Calculated properties

According to TASK on r2SCAN geometries, BP:Sn (F-43m, [Sn] = 2.7×10²¹ cm⁻³, 6.25% of the B sublattice) (periodic charge-neutral doping, pristine r2SCAN lattice constants, SOC not included) (remark: not checked against measurements) has an electron–dopant scattering potential (rms matrix element × cell volume) for states 1.39 Å⁻¹ apart and 0.10 eV from the band edge of 110 eV Å³.
According to optB86b-vdW on r2SCAN geometries, vacancy-mediated tungsten diffusion in OsAl (Pm-3m) (occupying the Al lattice site, associated with a missing Al atom) (remark: the same calculation in r2SCAN missed its lab check) has an activation energy for diffusion with a frozen-in vacancy concentration of 5.16 eV.